First-principles data

compound, space group, system, method, average nearest-neighbour interatomic distance [Å], mean distance d_avg of the 8 nearest atoms from the Hf site [Å]
Y2HfNbSi2, P-4m2, on the lattice of Y2TaNbSi2, r2SCAN, 2.832, 2.806